DFT results

We ran vdW-DF-cx on cubic ZnPd₂In (Fm-3m, no. 225) and found that its volume is 15.8 Å³/atom.
When orthorhombic Cu₃ZnAl₂ (Imma, no. 74) is calculated with PBEsol, the density of states within about 0.4 eV of the Fermi energy is 0.195 states/eV per atom and the energy relative to the Immm phase is 0.17 meV per atom.
We ran r²SCAN+D4 on triclinic Ga₂Te₂ClBr (P-1, no. 2) (ordering with P-1 symmetry, 100% of pairs unlike) and found that its volume is 32.2 Å³/atom.
We ran vdW-DF-C09 on BaMgTe2 (P4/mmm) and found that its modulus of rigidity (Hill average) is 20.96 GPa, its VRH-averaged elastic modulus E is 53.31 GPa, its second-order elastic constant C11 is 64.25 GPa, its second-order elastic constant C12 is 37.66 GPa, its second-order elastic constant C13 is 13.40 GPa and its second-order elastic constant C33 is 92.77 GPa.
When triclinic TaVS₅ (P-1, no. 2) is calculated with AM05 (remark: doubtful: it includes the strain energy of another functional's geometry), the ΔEf is -0.80 eV per atom.
We ran PBEsol on tetragonal CdCu (P4/mmm, no. 123) and found that its mass density is 9.463 g/cc, its average nearest-neighbor distance is 2.718 angstrom, its lattice parameter along the a axis is 3.171 angstrom, its lattice constant c is 3.071 angstrom and its mean bond length between the Cd site and its 12 nearest neighbours is 2.852 angstrom.
When monoclinic TeSe₃O₈ (C2, no. 5) is calculated with HSE06+BSE, the binding energy of the lowest Q = 0 exciton is 0.651 eV, the EX (lowest bright state) is 3.412 eV and the index of refraction n at a wavelength of 589 nm accounting for electron-hole attraction is 2.527.
When In5As2Sb3 (Imm2) is calculated with r2SCAN, the ΔEf is -0.29 eV per atom.
We ran HSE06 on monoclinic Sc₃Ag₃Te₂Se₄ (C2/m, no. 12) (strained +1.12% in shear between [001] and [010]) and found that its calculated band gap is 1.28 eV.
When rhombohedral CoPd₂PtSe₆ (R-3, no. 148) is calculated with optB86b-vdW (remark: doubtful: it includes the strain energy of another functional's geometry), the ΔEf is -0.23 eV per atom.
When cubic Mn₂PtIn (F-43m, no. 216) is calculated with MACE-MPA-0 (machine-learned potential), the volume is 16.0 Å³/atom.
When tetragonal Rh₃IrAl₄ (P4/mmm, no. 123) is calculated with TM, the volume is 13.2 Å³/atom.